First-principles data

Formula	Space group	Case	measured	Theory	Remark	Result
monoclinic Sb6SeTe8	Cm	V_Te⁰ center (site 4 of 5), 30-atom supercell	-	r2SCAN+D3(BJ)	-	mean outward displacement of first-shell atoms from the defect site -0.072 angstrom; largest displacement of a host atom 0.304 angstrom
Cs2PbSnBr4Cl2	I4/mmm	-	-	PET-MAD-S 1.6 (machine-learned potential)	-	highest Gamma-point phonon wavenumber of the calculated cell 237.9 cm^-1
γ-brass Au5Cd8	-	Ga_Au center (13-fold site), 1 of 10 replaced	-	DFT (r2SCAN)	-	unit cell dimension a 10.04 angstrom; avg. dopant–NN distance (13 neighbors) 3.104 angstrom; relative variation of the volume per atom 0.945 %
monoclinic Rh3Te4	C2/m	(001) surface, 5.9-Å-thick slab	-	DFT-PBEsol	-	avg. NN distance r_NN 2.596 angstrom; vertical distance between the film's topmost and bottommost nuclei 5.225 angstrom; minimum atomic pair distance r_min 2.586 angstrom
rhombohedral BiSbSe3	R3m	isolated sheet, 2 monolayers	-	PBE+D3(BJ)	doubtful	VBM depth below vacuum 5.42 eV
defect chalcopyrite CdGa2Te4	I-4	V_Cd⁰ center, 35-atom supercell	-	DFT-PBE	-	mean outward displacement of first-shell atoms from the defect site -0.308 angstrom; largest displacement of a host atom 0.345 angstrom
InGa2Sb3	I-4m2	neutral Sb vacancy (next to 4 Ga), 30-atom cell, from the pure elements	-	DFT (r2SCAN)	doubtful: it includes the strain energy of another functional's geometry	formation energy 3.50 eV
hcp Ag	-	(0001) surface, 12.1-Å-thick slab	Ag (Fm-3m): mean surface energy = 1.13 J/m² (solid-vapor interface)	PBE+SOC	doubtful: it includes the strain energy of another functional's geometry	surface energy per unit area 0.89 J m-2